Computed values

At the r2SCAN ΔSCF on r2SCAN+rVV10 geometries level, a C atom (bonded to 2 H, N and C; C-N 1.50 Å, C-C 1.52 Å) of intact adsorbed Hf(NEtMe)4 on a-SiO2 with OH coverage of 4.1 nm⁻² (coverage 0.69 per nm²) (remark: not checked against measurements; one small patch, and a learned potential made the glass; the surface is metastable, as it has a lower form; at best metastable, as a reacted form is lower) shows a core-level C 1s binding-energy shift (relative to C bonded to 2 H, N and C in gaseous Hf(NEtMe)4) of 0.64 eV, an initial-state part of the C 1s shift (relative to C bonded to 2 H, N and C in gaseous Hf(NEtMe)4) of 1.30 eV and a final-state (screening) part of the C 1s shift (relative to C bonded to 2 H, N and C in gaseous Hf(NEtMe)4) of -0.66 eV.
According to HSE06 ΔSCF on r2SCAN+rVV10 geometries, a C atom (bonded to H, 2 C and Ru, and to Hf of the surface) of intact adsorbed RuCp2 on hydroxylated m-HfO2(-111) with terminal and bridging OH coverages of 2.3 and 2.3 nm⁻² (coverage 0.76 per nm²) (remark: not checked against measurements) has a core-level C 1s binding-energy shift (relative to C bonded to H, 2 C and Ru in gaseous RuCp2) of -0.38 eV.
According to RPBE ΔSCF on r2SCAN+rVV10 geometries, a C atom (in C8H20N2Si; bonded to N and 3 C; C-N 1.51 Å, C-C 1.52 to 1.53 Å) of reacted SiH2(NHtBu)2 (split into C8H21N2Si (on Ru) and H (on Ru)) on bare (0001)-oriented ruthenium surface (coverage 0.63 per nm²) (remark: not checked against measurements; other products may be lower) has a core-level C 1s binding-energy shift (relative to C bonded to N and 3 C in gaseous SiH2(NHtBu)2, after adding the adsorbate-free surface's work function) of -0.46 eV.
According to HSE06 ΔSCF on r2SCAN+rVV10 geometries, a C atom (bonded to 3 H and C; one of 2 alike) of intact adsorbed iPrOH on pristine p(2×2)-reconstructed Si(100) with buckled dimers (coverage 0.85 per nm²) (remark: not checked against measurements) has a core-level C 1s binding-energy shift (relative to C bonded to 3 H and C in gaseous iPrOH) of -0.03 eV.